First-principles data

pristine ruthenium (0001) substrate, surface Ru atom (bonded to H and 9 Ru; level with the adsorbate-free surface's top heavy atom; one of 2 alike) beside the adsorbed product of the step EtSH → SEt* + H* (EtSH dissociates at a bond to H), surface coverage 0.99 nm⁻²
functional: r²SCAN+rVV10
remark: the product may have lower forms
Ru–H bond length: 1.92 Å
shortest Ru–Ru bond length: 2.57 Å
longest Ru–Ru bond: 2.74 Å

bare, unpassivated (110) RuAl, surface Ru atom (bonded to H, 6 Al and 4 Ru, and to S of the adsorbate; 0.2 Å above the adsorbate-free surface's top heavy atom) beside reacted BuSH (split into C4H9S (on Ru) and H (on Ru)), surface coverage 1.00 nm⁻²
functional: r²SCAN+rVV10
remark: other products may be lower
Ru–H bond length: 1.78 Å
distance from Ru to its nearest bonded Al neighbour: 2.61 Å
d_max(Ru–Al): 2.74 Å
shortest Ru–Ru bond length: 2.95 Å
longest Ru–Ru bond: 3.12 Å
substrate–adsorbate bond distance d(Ru–S): 2.32 Å